First-principles data

Crystal	Case	Functional	Remark	Result
homogeneous gas-phase protolytic reaction between Ga(C<sub>2</sub>H<sub>5</sub>)<sub>3</sub> and HCl producing Ga(C<sub>2</sub>H<sub>5</sub>)<sub>2</sub>Cl and C<sub>2</sub>H<sub>6</sub>	-	transition-state theory with Eckart tunneling on r2SCAN-D4//ωB97X-D3(BJ)	the same calculation in ωB97M-V missed its lab check on rates	log10 of the bimolecular rate constant in cm³/(molecule·s) at 100 °C (high-pressure limit) -12.2; log10 of the bimolecular rate constant in cm³/(molecule·s) at 200 °C (high-pressure limit) -12.4; log10 of the bimolecular rate constant in cm³/(molecule·s) at 300 °C (high-pressure limit) -12.5; log10 of the bimolecular rate constant in cm³/(molecule·s) at 400 °C (high-pressure limit) -12.5
fourth transition state in the aqueous cleavage of the Si-N bond of Si(OH)3-NHSiF3 (a cluster model of silicon nitride) by HF with H3O⁺	3 further explicit waters, etchant at 1 mol/L, its parts already together, associative path; at this point: Si-N breaks and H transfer	ωB97M-V/SMD//B3LYP-D4	-	Wiberg bond order between the central Si and the leaving N 0.21; IAO charge on the central Si atom 1.96 e; leaving-nitrogen IAO charge -1.01 e
sapphire (Al2O3)	Bi on Al's site	DD-RSH-CAM	spin-orbit coupling matters here, and is left out; a charge may not be stable; the host's gap may be too wide	(2+/+) CTL above the VBM 3.88 eV; (2+/+) CTL below the CBM 6.10 eV; (+/0) CTL above the VBM 4.08 eV; (+/0) CTL below the CBM 5.90 eV; (0/−) CTL above the VBM 8.31 eV; (0/−) CTL below the CBM 1.67 eV
HCl adsorbed on Al/Ni-terminated NiAl(110) precovered with 8.5 O per nm²	0.94 nm² cell	rev-vdW-DF2	-	sum of net atomic Bader charges over the adsorbate 0.02 e; change in work function due to adsorption -0.57 eV; highest harmonic vibrational frequency of the adsorbate 2812 cm⁻¹